B2 CoAl (Pm-3m), +3% biaxial strain in the (111) plane, other dimensions held | HSE03 (remark: without LO-TO splitting) | highest phonon wavenumber at q = 0 (without LO–TO splitting) 333 1/cm
Zr2InN (P63/mmc), -0.75% biaxial strain in the (0001) plane | r²SCAN | unit-cell edge length a 3.267 Å | lattice parameter c 14.99 Å | mass density 7.461 g/cm3 | average nearest-neighbor distance 2.482 Å | shortest center-to-vertex distance in the N coordination polyhedron 2.269 Å | longest N–X distance (X = first-shell neighbor) 2.269 Å; vs measured: unstrained Zr2InN (MAX phase, P63/mmc): a = 3.27, c = 14.83 Å; unstrained Zr2InN (P63/mmc): density 7.53 g/cm³ (theoretical density from lattice parameters)
Nb2Pt (I4/mcm), +0.8% biaxial strain in the (001) plane | r²SCAN | unit-cell edge length a 6.442 Å | lattice parameter c 5.181 Å | mass density 11.77 g/cm3 | average nearest-neighbor distance 2.707 Å | shortest center-to-vertex distance in the Nb coordination polyhedron 2.765 Å | longest Nb–X distance (X = first-shell neighbor) 2.792 Å
FeMn$_{3}$Al$_{4}$ (No. 123) | GGA-PBEsol (remark: doubtful: it relaxed to a cell whose proportions differ from the given one's by over 8%; without LO-TO splitting) | highest phonon wavenumber at q = 0 (without LO–TO splitting) 367 1/cm